First-principles data

At the rev-vdW-DF2//r2SCAN+rVV10 level, the etch step (*O)SiF3 + Cl(g) → *O• + SiClF3(g) (Cl• breaking the last Si-O back bond, from the Si side; once the site has reacted with 1 HF) on amorphous SiO₂ with 4.1 F/nm² (at a site where one Si atom starts bonded to F at 1.56, F at 1.56, F at 1.57, O at 1.60 Å, 1.45 nm² cell) (remark: r2SCAN+rVV10 missed its lab check on barriers; one patch of a glass that a learned potential made; one site of one small amorphous model; semilocal DFT tends to lower or remove radicals' barriers; the surface is metastable, as it has a lower form; without the halogen atom's spin-orbit coupling) shows an energy of the TS referenced to the separated reactants of 0.71 eV.

At the r²SCAN level, an O vacancy with added N near the interface of amorphous Al2O3 on β-Ga2O3(-201) (0.7 Å into the amorphous Al2O3 from interface 2) (remark: one site in one model; the glass itself may hold the carrier; the same calculation in HSE06 missed its lab check) shows a (+1/0) CTL referenced to the VBM of β-Ga₂O₃ of 0.87 eV.